First-principles data

compound	space group	case	functional	remark	result
Fe3IrN	Pm-3m	-	DFT-LDA	-	density of states within about 0.4 eV of the Fermi level 1.093 states/eV per atom; spin polarisation near the Fermi level -19.92 %; largest spin moment on one atom 2.332 μB
BaMgC$_{2}$O$_{6}$	R$\bar{3}$	-	HSE06 hybrid DFT	-	elastic Debye temperature 424.5 K
AlHfZn	I4mm	-	DFT (PBEsol)	without LO-TO splitting	top optical phonon 272 cm⁻¹
γ′-trinickel aluminide	-	uniaxial strain ε = +1% along [001]	HSE06 hybrid DFT	without LO-TO splitting	top optical phonon 334 cm⁻¹
KInO2	P-3m1	-	HSE06 hybrid DFT	-	theoretical band gap 3.8 eV
wurtzite CdO	P63mc	+1% uniaxial strain along [1-100]	SOGGA	-	lowest optical phonon at the zone centre (negative if imaginary) 55.01 cm⁻¹
Zr3Ge3N8	R-3m	-	DFT (PBEsol)	-	elastic constant C13 135.3 GPa; elastic constant C33 372.2 GPa; elastic constant C44 62.93 GPa; Poisson's ratio (Hill average) 0.336; longitudinal speed of sound in a polycrystal 7.112 km/s; transverse speed of sound in a polycrystal 3.537 km/s
Ta2Nb3W	Cmmm	-	PET-OMAD-S (machine-learned potential)	-	bulk modulus 173 GPa